K2NiF4-type Ba<sub>2</sub>ZrS<sub>4</sub> (100) surface, thickness t = 4.9 Å | GGA-PBEsol | calculated smallest direct gap 1.784 eV
WS3 (space group Imma) | GGA-PBEsol | lattice constant a 6.711 Å | lattice constant b 8.151 Å | lattice constant c 5.501 Å
Al<sub>2</sub>AsP (010) surface (space group Pmc2<sub>1</sub>, no. 26), thickness t = 20.4 Å | r²SCAN | ionization potential 5.63 eV
InSbSTe<sub>2</sub> (space group R3m, no. 160), two-dimensional crystal, 1 monolayer | PBE+D3(BJ) (remark: doubtful) | electron affinity 4.84 eV
PbCd<sub>4</sub>Se<sub>5</sub> (100) surface (space group Imm2, no. 44), thickness t = 8.9 Å | GGA-PBE | mean distance to the nearest neighbour 2.673 Å | distance between the film's outermost nuclei 7.099 Å | shortest distance between two atoms 2.629 Å
ScGa2AlN4 (space group P3m1) | GGA-PBEsol | calculated band gap 2.56 eV
Sn<sub>2</sub>SeS<sub>3</sub>, two-dimensional crystal | GGA-PBEsol | ionization potential 6.54 eV
CoAgSiGe (space group Pmc2<sub>1</sub>, no. 26) | GGA-PBEsol | formation energy -0.14 eV/atom
CsInO<sub>2</sub> (11-20) surface (space group P6<sub>3</sub>/mmc, no. 194), thickness t = 8.5 Å | MACE-MPA-0 (machine-learned potential) | surface energy 0.31 J/m2
SrCo<sub>2</sub>As<sub>2</sub> (101) surface (space group I4/mmm, no. 139), thickness t = 7.5 Å | RPBE | magnetic moment 0.00 μB/atom
NaTiWO<sub>4</sub>, neutral point defect Va<sub>Na</sub> in a sheet, periodic cell with 28 atoms | r²SCAN | density of states within about 0.4 eV of the Fermi level 0.284 states/eV per atom | net spin moment of the cell 1.976 μB | largest spin moment on one atom 0.334 μB
Hf<sub>7</sub>TaC<sub>5</sub> (space group Cm, no. 8) | GGA-PBEsol | volume 14.6 Å³/atom
SnSeS (space group Imma, no. 74) | GGA-PBE | volume 26.3 Å³/atom
InGa<sub>3</sub>O<sub>6</sub> (space group Cm, no. 8), neutral point defect In<sub>Ga</sub> (site 2 of 3), relative to the pure elements, supercell of 30 atoms | LDA (remark: doubtful: it includes the strain energy of another functional's geometry) | formation energy 1.42 eV
Zn<sub>2</sub>SnGeO<sub>6</sub> (space group R3, no. 146), neutral point defect Ge<sub>Sn</sub>, periodic cell with 40 atoms | LDA | mean outward shift of the defect site's first shell of neighbours -0.132 Å | largest shift of a host atom 0.192 Å
α-Ga<sub>2</sub>O<sub>3</sub> (0001) surface, thickness t = 4.5 Å | HSE06@PBE | electron affinity 3.58 eV [expt.: Ga2O3 (C2/m): electron affinity = 4 eV]